Computed values

| formula | symmetry | system | theory | remark | result |
|---|---|---|---|---|---|
| the gas-phase reaction HfCpCl3 + Si(OH)(OSiH3)3 → HfCp(OH)Cl2 + SiCl(OSiH3)3 | - | second reactant: a molecular model of a lone silanol; surface modeled: silica | ωB97M-V//ωB97X-D3(BJ) | another of the model's groups binds in the highest saddle, which may lie too low | Eckart-barrier tunneling enhancement factor at the highest saddle point at 100 °C 1; Eckart-barrier tunneling enhancement factor at the highest saddle point at 200 °C 1; Eckart-barrier tunneling enhancement factor at the highest saddle point at 300 °C 1; Eckart-barrier tunneling enhancement factor at the highest saddle point at 400 °C 1 |
| initially bare TiN(100), then modified (N replaced by 3 F: 1.4 per nm²) | - | recoil ejection of F from the surface, kick along the outward normal to the F atom, which has 1 F-Ti bond to the surface and is outermost, 0.71 nm² cell at 0 K, one trajectory after a recoil of 6.491 eV | r²SCAN molecular dynamics | the fragment may still share charge with the slab where its flight was stopped | attractive force drawing F back to the surface after 6.87 fs 3.09 eV/Å; attractive force drawing F back to the surface after 14.75 fs 2.31 eV/Å; attractive force drawing F back to the surface after 22.35 fs 1.67 eV/Å; attractive force drawing F back to the surface after 32.77 fs 0.97 eV/Å; attractive force drawing F back to the surface after 44.36 fs 0.41 eV/Å |
| amorphous SiO₂ with 4.1 OH/nm² | - | reaction [C2H3O2]* + Ru(acac)2(CO)2 → [C2H3O2]Ru(acac)2(CO)* + CO (Ru(acac)2(CO)2 = bis(acetylacetonato)dicarbonylruthenium) at a full inhibitor layer of acetic acid (bound by AcOH + OH* → C2H3O2* + H2O; 3.4 per nm²), less one molecule per cell,, lateral cell area: 1.45 nm² | HSE06-D3(BJ)//r²SCAN+rVV10 | not checked against measurements; one patch of a glass that a learned potential made; the separated products may be too high; the slab has a lower form | overall energy change of reaction from isolated reactants to isolated products 0.38 eV |
| hexagonal Lu₂Ni₁₂P₇ | P-6 | r2SCAN-optimized geometry | LAK + Boltzmann transport with a constant relaxation time | the same calculation in r2SCAN missed its lab check on Hall coefficients for a constant mean free path; a component's sign depends on the scattering that is assumed; so anisotropic that a polycrystal's value can lie far from the mean | ordinary Hall coefficient for B ∥ a and ωcτ ≪ 1 at 295 K (RH < 0 for electrons) 0.977 ×10⁻¹⁰ m³/C; ordinary Hall coefficient R0 in the low-field limit (T = 295 K, H ∥ c, negative for electrons) 9.94 ×10⁻¹⁰ m³/C; ordinary Hall coefficient R0 in the weak-field limit at 295 K, averaged over directions (negative for electron-like carriers) 3.97 ×10⁻¹⁰ m³/C |
| gas-phase electron–TiBr₃ collision process yielding the TiBr₂⁺ fragment ion, a neutral Br atom and 2 free electrons | - | - | ωB97M-V//ωB97X-D3(BJ) | not checked against measurements | 0 K thermochemical limit for the reaction 11.66 eV |
| the aqueous equilibrium [Sr(H2O)9]²⁺ + C5H7O2⁻ ⇌ [Sr(C5H7O2)(H2O)6]⁺ + 3 H2O | - | ligand, in any protonation state: acetylacetonate | ωB97M-V/SMD//B3LYP-D4 with no outer waters | this method missed its lab check; the method's mean absolute error on like measurements is 8.1 log units | log₁₀ K_bind (25 °C) 7.9; standard Gibbs free energy change for the reaction at 25 °C -44.9 kJ mol⁻¹ |
| BN | F-43m | interstitial Fe, charge +2 | PBEsol | from a small supercell, whose images affect the defect strongly | radial distance R of the 4 nearest B atoms from Fe 1.81 Å; radial distance R of the 3 nearest N atoms from Fe 1.88 Å; interatomic distance r between Fe and its 4th–6th closest N atoms 1.92 Å |
| the reaction CH2C(O)CHNCH* + O* → CH2C(O)CHNC* + OH* on Cu(111) | - | - | r²SCAN+rVV10//rev-vdW-DF2 | not checked against measurements | reaction energy for separately adsorbed reactants and products -0.55 eV |
| L21 Ni₂TaGa | - | r2SCAN-optimized geometry | r²SCAN + SOC + Boltzmann transport with a constant relaxation time | the same calculation in r2SCAN missed its lab check on Hall coefficients for a constant mean free path; the lattice has imaginary phonons at 295 K in one or more functionals | ordinary low-field Hall coefficient RH at 295 K (negative for electrons) 1.57 ×10⁻¹⁰ m³/C |
| Ru(0001), with a quarter layer of O in hcp hollows (2×2) | - | C atom (bonded to H and 2 C) of intact adsorbed hexafluoroacetylacetone (enol), coverage 0.99 per nm² | r²SCAN+rVV10 | - | bonded C–H distance 1.08 Å; length of the shortest carbon–carbon bond 1.36 Å; maximum C–C bond length 1.49 Å; vertical offset Δz from the highest non-H atom of the pre-adsorption surface 1.3 Å |
| W(110) (clean surface) | - | H2O adsorbed on a full inhibitor layer of methoxytrimethylsilane (bound by SiMe3(OMe) → SiC4H11O* + ½ H2; 2.7 per nm²), A = 1.48 nm², P = 10 Pa | transition-state theory on rev-vdW-DF2//r²SCAN+rVV10 | r2SCAN+rVV10 missed its lab check on layers' densities and losses; some of the layer's molecules broke further as it was packed | log10 of the equilibrium site occupancy (fraction of sites) by the intact molecule at 250 °C, neglecting reactions -8.9 |
| gas-phase dissociation NbO(OMe)2 → NbO(OMe) + OCH3 | - | - | ωB97M-V//ωB97X-D3(BJ) | not checked against measurements | bond strength (BDE, 0 K) 4.85 eV |